Crystal; Symmetry; Case; Functional; Remark; E_form [eV per atom]; lab value
InAu₂Sc; Fm3̄m; -; r²SCAN; -; -0.70; -
C40 TaSi2; P6222; -; PBE; -; -0.48; formation enthalpy = -28.466 kcal/mol (298 K)
ZnMgF₄; P4̄2₁m; -; LDA; doubtful: it includes the strain energy of another functional's geometry; -3.04; -
Zn₃S₂Se; P3m1; -; PBEsol; -; -0.76; -
ScYO₃; R3c; -; MACE-MPA-0 (machine-learned potential); -; -3.67; -
Cu₃In₂YO₆; C2/m; -; PBEsol; -; -1.57; -
GaScO₃; R3c; -; PBEsol; -; -2.74; -
GeSi₃C₃Sn; Pm; -; LDA; doubtful: it includes the strain energy of another functional's geometry; 0.30; -
Pb₃Sn₂Ge₅; C2; -; PBEsol; -; 0.19; -
BiLiI₄; Imma; -; PBE+D3(BJ); doubtful: it includes the strain energy of another functional's geometry; -0.99; -
BiSbSe2Te; C2/m; -; vdW-DF-cx; doubtful: it includes the strain energy of another functional's geometry; -0.27; -
CaSeO3; Pnma; -; RPBE; doubtful: it includes the strain energy of another functional's geometry; -1.69; -
ScHfB₄; Immm; -; r²SCAN; doubtful: it includes the strain energy of another functional's geometry; -1.00; -
Zr₂Hf₃N₅; Immm; -; r²SCAN; -; -1.99; -
Lu2Se3; Immm; -; PBEsol; -; -1.78; -
TiGeSi; C2/c; -; PBEsol; -; -0.58; -
EuSrSi₄; I4̄m2; -; PET-OMat-S (machine-learned potential); -; -0.44; -
Si₆Ge₃CSn₂; P1; -; PBE; doubtful: it includes the strain energy of another functional's geometry; 0.22; -
TiHfSr₂O₆; I4/m; -; PBEsol; -; -3.39; -
Sn₂TiZrBa₄O₁₂; I4/mmm; -; MACE-MPA-0+D3(BJ) (machine-learned potential); -; -2.92; -
PbTiSr₂O₆; P4mm; -; r²SCAN; -; -2.63; -
CuAl2-type In₂Ag; -; -; WC; doubtful: it includes the strain energy of another functional's geometry; -0.03; -
Sn3Se5S; -; sheet; PBEsol; -; -0.34; -
CdNi₂O₄; I4₁/a; -; r²SCAN; doubtful: it includes the strain energy of another functional's geometry; -1.13; -
BiSnSbTe₄; R3m; isolated sheet, 1-layer; rev-vdW-DF2; -; -0.16; -
hexagonal NbSi₂; -; -; vdW-DF-C09; doubtful: it includes the strain energy of another functional's geometry; -0.62; formation enthalpy = -0.4774 eV/atom
Ge2SSe; P21/m; sheet, 1 layer; SCAN; doubtful: it includes the strain energy of another functional's geometry; -0.16; -
BiP2V3C6; -; sheet; LDA; -; 0.69; -
ZrCaSb₂; R3̄m; -; PBE; -; -0.81; -
AgCuSn; I4/mmm; -; r²SCAN; -; 0.09; -
Al₆TeS₂Se₃; -; isolated sheet; PET-MAD-S 1.6+D3(BJ) (machine-learned potential); -; -0.78; -
BaAu5; P6/mmm; -; r2SCAN+D3(BJ); doubtful: it includes the strain energy of another functional's geometry; -0.33; -